{"formula": "ordered Hf₀.₅Zr₀.₅N", "sg": "I4₁/amd, tetragonal", "xc": "DFT-PBEsol", "resistivity ρ at 300 K [μΩ cm]": 12}
{"formula": "ordered Ti₀.₅Zr₀.₅Cu", "sg": "P4mm, tetragonal", "xc": "DFT (r2SCAN)", "average volume per atom [A^3/atom]": 16}
{"formula": "ZnGa₂SnN₄", "sg": "I-42m, tetragonal", "case": "on the lattice of ZnGa2GeN4", "xc": "DFT (r2SCAN)", "theoretical VBM–CBM gap [eV]": 1.5}
{"formula": "ScClBr₂", "sg": "C2/m, monoclinic", "xc": "HSE06+BSE", "EB of the lowest-lying direct exciton [eV]": 1.139, "lowest bright exciton energy [eV]": 3.328, "refractive index n at 589 nm with electron-hole interaction": 2.110}
{"formula": "Mg2Zn2SeTe3", "sg": "P-4m2", "xc": "PBE0", "average volume per atom [A^3/atom]": 30}
{"formula": "CuNbAl₂", "sg": "P4/mmm, tetragonal", "xc": "PET-OMat-S (machine-learned potential)", "average volume per atom [A^3/atom]": 15}
{"formula": "Sc₆CuP₂", "sg": "P-62m, hexagonal", "xc": "DFT-PBEsol", "theoretical VBM–CBM gap [eV]": 0.0}
{"formula": "ZnS", "sg": "R3m", "xc": "hybrid DFT (HSE06)", "theoretical lowest direct bandgap [eV]": 3.324, "experimental value": "ZnS (sphalerite, F-43m): band gap 3.6 eV (at Γ)"}
{"formula": "ordered Cd₀.₂₅Zn₀.₇₅O", "sg": "P-4m2, tetragonal", "case": "+1% uniaxial strain along [001], other dimensions held", "xc": "MACE-MPA-0 (machine-learned potential)", "remark": "without LO-TO splitting", "highest optical phonon frequency at Γ [cm^-1]": 505}
{"formula": "NbW", "sg": "Pm-3m, cubic", "xc": "RPA@r²SCAN", "enthalpy of formation [eV/atom]": 0.0}
{"formula": "Zn₂Ge₂P₃Bi", "sg": "C2, monoclinic", "xc": "PET-OMAD-S (machine-learned potential)", "lowest zone-centre optic mode frequency (negative when imaginary) [cm^-1]": 60.69}
{"formula": "Mg₂BC₂", "sg": "I4/mmm, tetragonal", "xc": "MS1", "average volume per atom [A^3/atom]": 12}